ordered Sn0.25Ge0.375Si0.375 (P3m1); DFT-r2SCAN; enthalpy of formation: 0.10 eV per atom
Mg3F2Br4 (I4/mmm); DFT-r2SCAN (remark: doubtful: it includes the strain energy of another functional's geometry); enthalpy of formation: -2.32 eV per atom
C4Nb2TaTi (P2/m); DFT (LDA) (remark: doubtful: it includes the strain energy of another functional's geometry); enthalpy of formation: -0.75 eV per atom
In8S3Se4Te (P3m1); PBE+D3(BJ); enthalpy of formation: -0.48 eV per atom
Ba4Cl3Cu2P3 (C2/m); DFT-PBEsol; enthalpy of formation: -1.22 eV per atom
Co2N3 (P-3m1); PET-OMat-S (machine-learned potential); enthalpy of formation: 0.44 eV per atom
ordered TiSe0.5S0.5 (P-6m2); DFT-PBEsol; enthalpy of formation: -1.39 eV per atom
NbC (P63/mmc); PET-OMAD-S (machine-learned potential); enthalpy of formation: -0.57 eV per atom; vs experiment: NbC (NaCl type, Fm-3m): formation enthalpy -33.6 kcal/mol, or -0.729 eV/atom (298 K)
Se2TaTe2W (P-6m2); DFT-PBE (remark: doubtful: it includes the strain energy of another functional's geometry); enthalpy of formation: -0.37 eV per atom
GePt3Se4, 2D sheet; DFT-PBE; enthalpy of formation: 0.03 eV per atom
antiperovskite Ca3OPb; DFT (LDA); enthalpy of formation: -1.78 eV per atom
HfO6Pb2Ta (P4/mmm); DFT-PBE (remark: doubtful: it includes the strain energy of another functional's geometry); enthalpy of formation: -2.22 eV per atom
MgS2Se2Zn3 (P3m1); DFT-PBE; enthalpy of formation: -0.86 eV per atom
Ni2CuSn (P3m1); PET-OMat-S (machine-learned potential); enthalpy of formation: -0.11 eV per atom
B3N2P (P6_3/mmc); DFT-r2SCAN (remark: doubtful: it includes the strain energy of another functional's geometry); enthalpy of formation: -0.10 eV per atom
Cs2I6InLi (P4/mmm); WC; enthalpy of formation: -1.46 eV per atom